DFT results

1. amorphous InGaZnO_x (In/Ga/Zn molar ratio 5/1/3), O atom (bonded to 3 In; to 3 In and 1 Ga without the defect; 3.08 Å from the defect) at an O vacancy (charge +2; the missing O was bonded to 3 In and 1 Zn; nearest metals In at 2.3 Å, In at 2.7 Å, Zn at 2.7 Å, In at 2.8 Å and In at 3.4 Å): LAK on r2SCAN geometries (remark: such values missed their lab check; a learned potential made the glass; includes a lasting rearrangement of the glass) nuclear quadrupole coupling constant C_Q of ¹⁷O 4.33 MHz
2. amorphous In-Ga-Zn oxide (In:Ga:Zn = 3:1:1), O atom (bonded to 1 In, 1 Ga and 2 Zn; 2.77 Å from the defect) at an O vacancy holding one H (charge -1; as H on metal; the missing O was bonded to 2 In and 1 Zn; nearest metals Ga at 1.1 Å, Zn at 1.8 Å, Zn at 2.0 Å, In at 3.3 Å and Zn at 3.4 Å): LAK on r2SCAN geometries (remark: such values missed their lab check; a learned potential made the glass; it may ionize in a larger cell; metals trap two of the electrons, and in HSE06 such forms are almost never as stable as charge +1) nuclear quadrupole coupling constant C_Q of ¹⁷O 3.15 MHz